With r²SCAN, we obtain for SrZnSn5 (I4/mmm) a net magnetization of 0.00 Bohr magnetons per atom.
Calculations on MnRuSb2 (Pnnm) with r²SCAN+rVV10 yield a net magnetization of 0.90 Bohr magnetons per atom.
Calculations on TiScN2 (P4/mmm, tetragonal) with r²SCAN yield a net magnetization of 0.00 Bohr magnetons per atom.
Calculations on Fe18O25(OH)4 (C2) with r²SCAN+U+rVV10 yield a net magnetization of 0.00 Bohr magnetons per atom.
With r²SCAN, we obtain for AlNaTe2 (Pmc21, orthorhombic) a net magnetization of 0.00 Bohr magnetons per atom.
With HSE06, we obtain for Ir2CoTe4 (Fd-3m, cubic) (remark: the magnetic order is undecided) a net magnetization of 0.00 Bohr magnetons per atom.
With r²SCAN, we obtain for CuLaSrN2 (P4mm, tetragonal) a net magnetization of 0.00 Bohr magnetons per atom.
With r²SCAN, we obtain for Mo2SrO4 (Pmmn, orthorhombic) (remark: the magnetic order is undecided) a net magnetization of 0.00 Bohr magnetons per atom.
Calculations on Cr2TiZrGe2 (P-62m, hexagonal) with r²SCAN yield a net magnetization of 0.63 Bohr magnetons per atom.
With r²SCAN+U, we obtain for GaNiO3 (Pna21, orthorhombic) a net magnetization of 0.20 Bohr magnetons per atom.
Calculations on HfTi2Ni9 (P63/mmc) with r²SCAN yield a net magnetization of 0.00 Bohr magnetons per atom.
With r²SCAN, we obtain for InAgS2 (R-3m, rhombohedral) a net magnetization of 0.00 Bohr magnetons per atom.
Calculations on WSnSe5 (P1, triclinic) with r²SCAN+rVV10 yield a net magnetization of 0.00 Bohr magnetons per atom.
Calculations on W3S7 (P1) with r²SCAN+rVV10 yield a net magnetization of 0.00 Bohr magnetons per atom.
With r²SCAN, we obtain for MoTi3 (Pm-3n, cubic) a net magnetization of 0.48 Bohr magnetons per atom.
With r²SCAN, we obtain for Ir2RuO6 (P42/mnm, tetragonal) a net magnetization of 0.03 Bohr magnetons per atom.
Calculations on ZrAsF (P21/c, monoclinic) with r²SCAN+rVV10 yield a net magnetization of 0.00 Bohr magnetons per atom.
With r²SCAN, we obtain for Y2SrTe4 (C2/m, monoclinic) a net magnetization of 0.00 Bohr magnetons per atom.
With r²SCAN+rVV10, we obtain for CaZrN2 (R-3m) a net magnetization of 0.00 Bohr magnetons per atom.
Calculations on Mo3InN5 (P63/mmc, hexagonal) with r²SCAN yield a net magnetization of 0.00 Bohr magnetons per atom.
Calculations on InScS2 (P21/m, monoclinic) with r²SCAN+rVV10 yield a net magnetization of 0.00 Bohr magnetons per atom.
With r²SCAN, we obtain for IrCoTi4 (P3m1, trigonal) (remark: the magnetic order is undecided) a net magnetization of 0.32 Bohr magnetons per atom.
Calculations on Ga3Al2N5 (P-6m2) with r²SCAN yield a net magnetization of 0.00 Bohr magnetons per atom.
Calculations on LiAu6Sn9 (P3m1) with r²SCAN yield a net magnetization of 0.00 Bohr magnetons per atom.
Calculations on NbCoSr3N4 (P-1, triclinic) with r²SCAN yield a net magnetization of 0.01 Bohr magnetons per atom.
With r²SCAN, we obtain for LiBe4H24B5 (P-4, tetragonal) a net magnetization of 0.00 Bohr magnetons per atom.
Calculations on tP4-B2CO with r²SCAN yield a net magnetization of 0.00 Bohr magnetons per atom.
Calculations on PdCu2GeO5 (P21, monoclinic) with r²SCAN yield a net magnetization of 0.00 Bohr magnetons per atom.
With r²SCAN, we obtain for W2MnB2 (Cmmm) a net magnetization of 0.00 Bohr magnetons per atom.
Calculations on Co6InN3 (P4mm) with r²SCAN (remark: the magnetic order is undecided) yield a net magnetization of 1.06 Bohr magnetons per atom.
Calculations on VMg3O4 (R-3m, rhombohedral) with r²SCAN+U yield a net magnetization of 0.00 Bohr magnetons per atom.
With r²SCAN+U, we obtain for Ni2MoO6 (P-3) a net magnetization of 0.00 Bohr magnetons per atom.